triclinic IrBiO4 [P-1], neutral iridium-on-bismuth antisite defect, 36-atom cell, chemical potentials of the pure elements by optPBE-vdW (remark: doubtful: it includes the strain energy of another functional's geometry) => formation energy E_f 2.87 eV
hexagonal Nb2Co12P7 [P-6], neutral phosphorus monovacancy (next to 7 Co and 2 Nb), 42-atom cell, chemical potentials of the pure elements by HSE06 (remark: doubtful: it includes the strain energy of another functional's geometry) => formation energy E_f 3.00 eV
trigonal Hf3Zr2S6Se4 [P3m1], neutral selenium monovacancy (site 3 of 4), 45-atom cell, chemical potentials of the pure elements by rVV10 => formation energy E_f 2.89 eV
triclinic Na2Ba2UO2S4 [P-1], neutral interstitial barium, 44-atom cell, chemical potentials of the pure elements by HSE06 (remark: doubtful: it includes the strain energy of another functional's geometry) => formation energy E_f -2.68 eV
MgCd2Zn3Se6 [P3m1], neutral Mg-on-Cd antisite (site 1 of 2), 36-atom cell, from the pure elements by r²SCAN => formation energy E_f -1.50 eV
TiPtAuCu [I-4m2], neutral Cu-on-Ti antisite, 32-atom cell, from the pure elements by vdW-DF (remark: doubtful: it includes the strain energy of another functional's geometry) => formation energy E_f 0.73 eV
rhombohedral Pt2BiSe3 [R-3m], neutral platinum monovacancy (6-fold site), 48-atom cell, chemical potentials of the pure elements by rVV10 => formation energy E_f 1.06 eV
monoclinic ordered Mg0.5Zn0.5Se [Cm], neutral zinc monovacancy (site 3 of 3), 24-atom cell, chemical potentials of the pure elements by r²SCAN => formation energy E_f 3.93 eV
trigonal Hf3Ti3Ge2Si [P31m], neutral germanium-on-titanium antisite defect, 27-atom cell, chemical potentials of the pure elements by HSE06 (remark: doubtful: it includes the strain energy of another functional's geometry) => formation energy E_f 1.46 eV
rhombohedral Ga7AlAs7Sb [R3m], neutral interstitial aluminum, 48-atom cell, chemical potentials of the pure elements by WC (remark: doubtful: it includes the strain energy of another functional's geometry) => formation energy E_f 2.00 eV
orthorhombic ordered PbS0.625Se0.375 [Pmm2], neutral selenium monovacancy (site 1 of 3), 32-atom cell, chemical potentials of the pure elements by HSE06 (remark: doubtful: it includes the strain energy of another functional's geometry) => formation energy E_f 2.40 eV
rhombohedral Ag3TaSSe3 [R3m], neutral sulfur monovacancy, 32-atom cell, chemical potentials of the pure elements by PET-MAD-S 1.6 (machine-learned potential) => formation energy E_f 2.93 eV
orthorhombic gallium(II) sulfide [Pnnm], neutral gallium monovacancy, S-rich limit, 64-atom supercell by PBEsol => formation energy E_f 1.94 eV
rhombohedral La2BiFeO6 [R3], neutral copper at an interstitial site, 30-atom cell, chemical potentials of the pure elements by HSE06 => formation energy E_f 1.79 eV
triclinic In6GaNAs6 [P1], neutral arsenic-on-indium antisite defect (site 3 of 6), 42-atom cell, chemical potentials of the pure elements by MACE-MPA-0+D3(BJ) (machine-learned potential) => formation energy E_f 1.34 eV
tetragonal Ca2Pt3NiGe4 [P-4m2], neutral germanium monovacancy (site 2 of 3), 30-atom cell, chemical potentials of the pure elements by PBEsol (remark: doubtful) => formation energy E_f 1.33 eV
cubic Ag4SnBi [F-43m], neutral hydrogen at an interstitial site, 24-atom cell, chemical potentials of the pure elements by r²SCAN+SOC (remark: doubtful: it includes the strain energy of another functional's geometry) => formation energy E_f 0.51 eV
monoclinic ordered Sn0.25Ge0.75Te [Pm], neutral tellurium-on-germanium antisite defect (site 2 of 3), 32-atom cell, chemical potentials of the pure elements by HSE06 (remark: doubtful: it includes the strain energy of another functional's geometry) => formation energy E_f 1.31 eV
triclinic GaAl2N2As [P1], neutral nitrogen monovacancy (next to 3 Al and 1 Ga), 24-atom cell, chemical potentials of the pure elements by r²SCAN (remark: doubtful) => formation energy E_f 4.18 eV
InGa7As2Sb6 [P1], neutral Sb vacancy (site 1 of 6), 32-atom cell, from the pure elements by r²SCAN => formation energy E_f 3.09 eV
CaAu2Si2 [I4/mmm], neutral Ca vacancy, 25-atom cell, from the pure elements by r²SCAN+SOC => formation energy E_f 3.65 eV
trigonal In7GaP5As3 [P3m1], neutral phosphorus monovacancy (site 3 of 5), 48-atom cell, chemical potentials of the pure elements by r²SCAN => formation energy E_f 2.86 eV
ZrNiCu4 [F-43m], neutral Ni-on-Cu antisite, 24-atom cell, from the pure elements by HSE06 (remark: doubtful: it includes the strain energy of another functional's geometry) => formation energy E_f -0.11 eV
In4Se3S [P-3m1], neutral Se vacancy (site 1 of 3), 48-atom cell, from the pure elements by r²SCAN+rVV10 => formation energy E_f 2.56 eV